We ran DFT-PBEsol on Tl₂MgCl₂I₂ (I4/mmm) (under an applied pressure of 1.5 GPa) and found that its G_VRH is 13.67 GPa, its Hill-averaged Young's modulus is 36.14 GPa, its C11 is 62.51 GPa, its C12 is 25.92 GPa and its C13 is 17.46 GPa.

We ran vdW-DF3-opt1 on pyrite-type PbO₂ and found that its theoretical electronic band gap is 0.00 eV. Experiment gives PbO2 (β, P42/mnm) an optical gap of 1.7 eV.

When PbCdS₂ (lead cadmium sulfide) (P3m1) (with the lattice vectors of PbCdSe₂) is calculated with DFT-r2SCAN (remark: doubtful: a control may not isolate what it is meant to, or may not be quite as described), the directional harmonic mean hole mass ⟨1/m_h*⟩⁻¹ is 0.910 m_e.

We ran HSE12s+SOC on TaPt₂Se₃Te₃ (Cm) (under an applied pressure of 4 GPa) (remark: doubtful: the average over energy may be far from the value at the Fermi level itself, and can even change the other way) and found that its electronic DOS in a window of about ±0.2 eV centered on the Fermi energy is 0.420 states/eV per atom.